Simulation summary

Q: What does r2SCAN ΔSCF give for an O atom (bonded to 3 Hf at 1.98 to 2.45 Å; 2.7 Å from the defect's centre; 2.6 Å into the amorphous HfO2 from the electrode's outer plane) at a Ti vacancy (in the electrode's outer plane against the amorphous HfO2) in a stack of a-HfO2 and a-SiO2 between two TiN(001) electrodes (+1.7 O/nm²) (remark: atoms' shifts narrowly missed their lab check; one small model of the interface; the stack has a lower, rebuilt form; the oxide's binding energies are probably too high)?
A: The core-level O 1s binding energy (from the Fermi level, calibrated to one measured line) is 530.42 eV.

Task: estimate the G0W0@ωB97X-D3(BJ)//ωB97X-D3(BJ) result for gaseous Mg(allyl)2 (name: bis(allyl)magnesium).
Answer: binding energy of occupied level 1 (counted from the highest, with levels of like energy grouped) 7.8 eV

Q: What does RPBE//r2SCAN+rVV10 give for the reaction O-H* + SiH3(NiPr2) → O-SiH3* + HNiPr2 (first ligand exchange) on hydroxylated β-Ga2O3(010), with 5.8 terminal OH and 5.8 bridging OH per nm² (lateral cell size 1.37 nm²) (remark: not checked against measurements; other bonds change too)?
A: The reaction energy (from the separated reactants to the separated products) is -0.43 eV, the reaction energy (from the separated reactants to the adsorbed products, before desorption) is -0.13 eV and the desorption energy of the gaseous product is -0.30 eV.

Q: What does harmonic transition-state theory on optB88-vdW//rev-vdW-DF2 give for the reaction Zr(CH3O)(MeCp)2(CH3)* → Zr(MeCp)2(CH3)* + CH3O* on Al-terminated D023-ZrAl3(110) (remark: the same calculation in rev-vdW-DF2 missed its lab check on barriers; the barrier may be too low, as DFT didn't follow the whole path)?
A: The log10 of the forward rate constant in s⁻¹ (200 °C) is 2.5, the log10 of the forward rate constant in s⁻¹ (300 °C) is 4.3, the log10 of the forward rate constant in s⁻¹ (400 °C) is 5.5, the log10 of the backward rate constant in s⁻¹ (300 °C, per site at unit coverages) is -0.5 and the log10 of the reaction probability per collision from the gas (300 °C) is -3.5.

Q: What does r2SCAN on r2SCAN+rVV10 geometries give for a surface Si atom (bonded to 3 C, and to O of the adsorbate; level with the adsorbate-free surface's top heavy atom) beside reacted EtOH (split into C2H5O (on Si) and H (on C)) on bare 4H-SiC(11-20) (coverage 0.93 per nm²) (remark: other products may be lower)?
A: The Bader charge of Si (ground state) is 2.90 e and the Bader charge of Si (with the core hole, counting its charge) is 2.27 e.

Q: What does DD-PBE0 on HSE06 geometries give for a substitutional germanium impurity at the lanthanum site paired with a substitutional yttrium impurity at the lanthanum site in hexagonal lanthanum sesquioxide in P-3m1, no. 164 (charge 0, spin 1/2, about Cs symmetry, nucleus: La with 7 O at 2.38 to 2.78 Å, 3.93 Å from the atom with the most spin, mean of 2 alike) (remark: this charge is never the stable one; the isotropic part lacks core polarization)?
A: The isotropic ¹³⁹La hyperfine coupling a is 8.64 MHz and the axial ¹³⁹La hyperfine coupling b (A∥ = a + 2b) is 1.15 MHz.

Q: What does ωB97M-V/SMD//B3LYP-D4 give for the fifth transition state in the aqueous cleavage of the Si-N bond of SiF3-NHSiH3 (a cluster model of silicon nitride) by F⁻ (6 further explicit waters, etchant at 1 mol/L, associative path; at this point: Si-N breaks)?
A: The Si-N Wiberg bond order (bond to the leaving group) is 0.04, the intrinsic atomic orbital charge on the central Si is 2.03 e and the intrinsic atomic orbital charge on the leaving N is -1.02 e.

Q: What does HSE06 on r2SCAN geometries give for an O atom (bonded to 1 Ga and 3 Zn; 2.80 Å from the defect) at an O vacancy holding one H (charge -1; as H on metal; the missing O was bonded to 1 Ga and 2 Zn; nearest metals Ga at 1.8 Å, Zn at 1.9 Å, Zn at 2.5 Å, Ga at 2.9 Å and Zn at 3.4 Å) in amorphous oxide with a metal composition of In:Ga:Zn = 1:3:6 (remark: such values missed their lab check; a learned potential made the glass; it may ionize in a larger cell; metals trap two of the electrons, and in HSE06 such forms are almost never as stable as charge +1)?
A: The quadrupole coupling C_Q of ¹⁷O is 2.77 MHz.

Q: What does LAK on r2SCAN geometries give for an In atom (bonded to 6 O at 2.06 to 2.37 Å) (the higher in coupling of 2 such) in amorphous ternary oxide containing indium and gallium in a mole ratio of 2 to 1 (quenched sample no. 4, free of defects) (remark: such values missed their lab check, which had only other elements; a learned potential made the glass)?
A: The quadrupole coupling C_Q of ¹¹⁵In is 305 MHz.

Task: estimate the DD-PBE0 on HSE06 geometries result for S on O's site next to interstitial H in monoclinic HfO2 in P21/c (charge 0, spin 1/2, on the O site with 3 Hf at a mean 2.08 Å, about C1 symmetry, nucleus: O with 3 Hf at 2.08 to 2.12 Å, 4.16 Å from the atom with the most spin) (remark: this charge is never the stable one).
Answer: isotropic ¹⁷O hyperfine coupling a -14.6 MHz, axial ¹⁷O hyperfine coupling b (A∥ = a + 2b) -4.44 MHz, quadrupole coupling eQVzz/h of ¹⁷O -1.28 MHz and net spin on the atom (in its Voronoi cell) 0.029 electrons

Q: What does r2SCAN meta-GGA give for ferroelectric orthorhombic (Pca2_1) HfO2 with 3.12% uncompensated oxygen vacancies (per O site) ((111) orientation, +2% equibiaxial strain, Hf32O62 simulation cell, homogeneous P reversal via Pbcm, O traversing the metal-ion planes) (remark: the same calculation in r2SCAN+rVV10 missed its lab check; real films switch at far lower fields)?
A: The intrinsic coercive field from the path's steepest slope (forward) is 18.0 MV/cm and the intrinsic coercive field from the path's steepest slope (backward) is 18.0 MV/cm.

Q: What does HSE06 hybrid DFT give for V_Si near the interface of SiO2 on a strain-relaxed Si0.5Ge0.5(001) substrate (3.3 Å inside Si0.5Ge0.5 measured from interface 2, 2 Ge + 2 Si first neighbours, Fermi energy at the top of the Si0.5Ge0.5 valence band, μ_Si referenced to Si) (remark: one site in one model; not checked against measurements)?
A: The formation energy (charge +1) is 3.55 eV.